| crystal | symmetry | case | functional | remark | result |
|---|---|---|---|---|---|
| cyclo[CH(SiI2)CHCHCHCH]* → cyclo[CH(SiI)CHCHCHCH]* + I* on δ-Ni2Si(100) with Ni termination, lattice axes ordered b < a < c | - | - | RPBE//rev-vdW-DF2 | not checked against measurements | reaction energy E_rxn, non-interacting separate adsorbates -0.33 eV |
| SiH3CH3(ads) → SiH2CH3(ads) + H(ads) on MoSi2(112) (tetragonal, Si termination, F precoverage 14.5 nm⁻²) | - | in-plane cell area 1.24 nm² | harmonic transition-state theory on rev-vdW-DF2 | this method missed its lab check on clean surfaces' barriers; the surface itself rearranges; the layer has a lower arrangement that the search missed; the layer rearranges into a higher form than its reference, and a lower one may exist; may include a further rebuilding of the surface | log10 of the forward rate constant in s⁻¹ at 200 °C 2.7; log10 of the forward rate constant in s⁻¹ at 300 °C 4.1; log10 of the forward rate constant in s⁻¹ at 400 °C 5.2; log10 of the reverse rate coefficient in s⁻¹ per surface site at 300 °C, for unit coverages of the reacting species 6.5 |
| gaseous Se(vinyl)Cl⁺ | - | doublet, cation of: chloro(vinyl)selenium | ωB97X-D3(BJ) | - | energy of zero-point vibrations 1.191 eV; lowest harmonic vibrational wavenumber 114 cm⁻¹; highest harmonic vibrational frequency 3265 cm⁻¹ |
| Ta at the Cu(111)‖3C-SiC(111) coincidence interface, SiC being Si-terminated | - | substituting on the most compressed Cu site, one solute atom per 0.72 nm², matched at 13:9 surface cells, rotated by 13.9°, SiC strained by -1.4% and -1.4% | DFT-r2SCAN | not checked against measurements; an idealized interface, with no sites tried inside the SiC | E_seg vs. substitutional solute in bulk Cu (E_seg < 0: segregation favored) -0.18 eV |
| regular O atom near the interface of amorphous Al2O3 on ZnO(11-20) | - | 2.1 Å into the amorphous Al2O3 from interface 1, total charge +1, reaction: O-H → H on another O, sought towards the channel's middle | HISS + transition-state theory with a kT/h prefactor | one path at one site in one model; the bonds that change differ from those named; not checked against measurements | lg(kf/s⁻¹), ZPE-corrected, at 125 °C -5.5; lg(kf/s⁻¹), ZPE-corrected, at 400 °C 2.2; log10 of the ZPE-corrected reverse rate constant in s⁻¹ at 125 °C -8.0; log10 of the ZPE-corrected reverse rate constant in s⁻¹ at 400 °C 0.8 |
| cubic Mo3Si | Pm-3n, no. 223 | off-stoichiometric, +0.2 at.% Si | RPBE + dilute-defect thermodynamics | the same calculation in r2SCAN missed its lab check on diffusion in compounds; a lower path may exist; the path's top is no true saddle, so the barrier is a little low | effective activation energy for diffusion via the Si interstitial at 300 °C (formation + migration) 5.14 eV |
| the gas-phase reaction Al(N(CH3)2)2I → Al(N(CH3)2)(CH3N)I + CH3 | - | - | ωB97M-V//PBE0-D3(BJ) | not checked against measurements | reaction enthalpy at 298 K 362.8 kJ mol⁻¹ |
| am-InGaZnO4 | - | Ga atom (with a share of the trapped electrons; neighbours O at 1.85, 1.88 and 1.89 Å; nearest metal Zn at 2.48 Å; 1.71 Å from the defect) at an O vacancy (charge 0; the missing O was bonded to 1 Ga and 2 Zn; nearest metals Zn at 1.6 Å, Ga at 1.7 Å, Zn at 1.8 Å, Zn at 2.7 Å and Zn at 3.3 Å) | LAK on r²SCAN geometries | such values missed their lab check; a learned potential made the glass; the sign means little, as η is near 1 | nuclear quadrupole coupling constant C_Q of ⁷¹Ga -12.8 MHz; EFG asymmetry parameter η 0.86 |
| α-cristobalite SiO2(101) with 2.4 OSiMe3 and 2.4 OH per nm² | - | N atom (in F2N; bonded to 2 F, and to C of the surface) of reacted NF3 (split into CH3F2N (with CH3 from the slab, with no bond to the surface) and F (on Si)), coverage 0.61 per nm² | PBEsol ΔSCF on r²SCAN+rVV10 geometries | its lab check passed, but had no case like this; one of several forms of this termination; other products may be lower; less sure, as electrons probably drifted into a level that the hole pulls down | EB(N 1s) (adsorbate-free surface E_vac = 0, calibrated to one experimental line) 408.78 eV |
| TiO2 in the rutile structure | - | (001)-oriented film, pseudomorphic on RuO2, P42/mnm symmetry, axes of the ideal rutile cell with a ≤ b | DFT-PBEsol | the same calculation in PBEsol on the r2SCAN+rVV10 structure missed its lab check | ε∞,aa 7.63; clamped-ion permittivity along the b axis 7.63; ε∞ along c 8.66 |
| C2H5O2⁻ in water | - | singlet, protonated at alcohol O; ligand, in any protonation state: ethylene glycol | B3LYP-D4/C-PCM with 12 explicit outer waters | - | mean number of solute–H···OH₂ hydrogen bonds to the outer waters 1; avg. no. of H-bonds accepted from outer H₂O 5.3 |
| beta-Si3N4 | - | chromium at the silicon position, spin state with total moment 2 μB for defect charge 0 and 3 μB for defect charge -1 | HSE06 + one-dimensional multiphonon theory | from an extrapolated curve; other routes probably dominate; depends on where the coupling is taken; such values missed their lab check badly, and real capture can be far faster | direct non-radiative multiphonon capture cross-section for holes at room temperature, defect initially in charge state -1 8e-22 cm²; direct non-radiative multiphonon capture cross-section for holes at 150 K, defect initially in charge state -1 8.1e-22 cm²; direct non-radiative multiphonon capture cross-section for holes at 450 K, defect initially in charge state -1 1.6e-21 cm²; direct multiphonon rate coefficient for hole capture at room temperature into the defect with initial charge q = -1 9.3e-15 cm³/s; Ea(σp) near 300 K, q = -1 before capture 0.03 eV |
| anatase TiO2 with 1 Gd for Ti and 1 F for O in 8 formula units | - | lowest arrangement found, stress-free, space group Cm | HSE06 on r²SCAN+rVV10 geometries | not checked against measurements; 4f levels left out | calculated bandgap energy 3.69 eV |
| SiCl4 on the TiN(111) surface passivated by 1 ML of oxygen in the next nitrogen lattice sites, a third of it O-H groups and the rest bare O | - | intact molecule, surface coverage 1.08 nm^-2 | r²SCAN+rVV10 | an idealized termination | sum of the net atomic Bader charges over the adsorbate 0.01 e; ΔΦ_ads 0.11 eV |
| decomposition of surface-bound AlH2Cl to surface-bound AlHCl and hydrogen adatom on Cu(111) | - | - | rev-vdW-DF2 | - | Al-H bond length in the transition state (breaking bond) 1.91 angstrom; magnitude of the TS imaginary frequency with the slab atoms held fixed 123 cm⁻¹; q_Bader(ads) at the TS 0.23 e; ΔE_ZPE‡ for the forward reaction -0.05 eV |
| amorphous Ga-Zn oxide (Ga:Zn = 1:1) | - | Zn atom (bonded to 4 O at 1.90 to 2.08 Å), defect-free, quenched sample 2 | r²SCAN with semicore states | such values missed their lab check; a learned potential made the glass; the sign means little, as η is near 1 | ⁶⁷Zn quadrupole coupling C_Q (eQV_zz/h) -24.7 MHz |